{"compound": "trigonal Au2LaSrP2", "space_group": "P-3m1", "method": "DFT (PBEsol)", "formation energy [eV/atom]": -1.01}
{"compound": "Au2Zn", "space_group": "I4/mmm", "method": "optB86b-vdW", "remark": "doubtful: it includes the strain energy of another functional's geometry", "formation energy [eV/atom]": -0.15}
{"compound": "Cs2SrCl4", "space_group": "I4/mmm", "method": "PBEsol+D3", "formation energy [eV/atom]": -2.57}
{"compound": "orthorhombic CuRh2Mo", "space_group": "Pmmm", "method": "r2SCAN+SOC", "formation energy [eV/atom]": -0.12}
{"compound": "trigonal CdScRbF6", "space_group": "P312", "method": "r2SCAN+SOC", "formation energy [eV/atom]": -3.38}
{"compound": "hexagonal AuPt", "space_group": "P63/mmc", "method": "HSE06 hybrid DFT", "remark": "doubtful: it includes the strain energy of another functional's geometry", "formation energy [eV/atom]": 0.03}
{"compound": "trigonal ZnCaO2", "space_group": "P3121", "method": "HSE06 hybrid DFT", "formation energy [eV/atom]": -2.18}
{"compound": "trigonal Hg6S5Te", "space_group": "P3m1", "method": "r2SCAN meta-GGA", "formation energy [eV/atom]": -0.20}
{"compound": "CsRbK2Au2Bi2", "space_group": "Pm", "method": "DFT (PBEsol)", "formation energy [eV/atom]": -0.39}
{"compound": "tetragonal SnCuAu2Sr", "space_group": "I-4m2", "method": "vdW-DF2", "remark": "doubtful: it relaxed to a cell whose proportions differ from the given one's by over 8%", "formation energy [eV/atom]": -0.52}
{"compound": "tetragonal CuMgBa", "space_group": "P4/nmm", "method": "r2SCAN+rVV10+SOC", "formation energy [eV/atom]": 0.01}
{"compound": "orthorhombic PbAu2BaTe4", "space_group": "I222", "method": "GAM", "remark": "doubtful: it relaxed to a cell whose proportions differ from the given one's by over 8%", "formation energy [eV/atom]": -0.42}
{"compound": "YLuZnIn", "space_group": "I4/mmm", "method": "r2SCAN+rVV10+SOC", "formation energy [eV/atom]": -0.50}
{"compound": "cubic Hf3MgN", "space_group": "Pm-3m", "method": "SevenNet-0 (machine-learned potential)", "formation energy [eV/atom]": -0.80}
{"compound": "Ba2CaAl", "space_group": "P4mm", "method": "MACE-MPA-0 (machine-learned potential)", "formation energy [eV/atom]": -0.04}
{"compound": "ReTiMo2Te8", "space_group": "Pmm2", "method": "DFT (PBEsol)", "remark": "doubtful: it includes the strain energy of another functional's geometry", "formation energy [eV/atom]": -0.15}